Simulation summary

LAK run on zinc-blende AlAs (F-43m), (110) surface, 16.2 Å film finished: electron affinity = 4.06 eV; vs expt.: AlAs (zincblende, F-43m): electron affinity = 3.5 eV (298 K)
GGA-PBE run on BiSbP2O10 (P-1, triclinic) finished: formation energy = -1.55 eV per atom
revPBE+D3(BJ) run on AlGaAs2 (Cm, monoclinic), Ge incorporated on the Ga sublattice (Ge_Ga) (site 3 of 3), 1 out of 9 finished: calculated widest gap near the Fermi level = 0.464 eV, calculated gap between filled and empty levels = 0.000 eV
HSE06 run on GaAl2P3 (P3m1, trigonal) finished: calculated widest gap near the Fermi level = 2.258 eV, calculated gap between filled and empty levels = 2.258 eV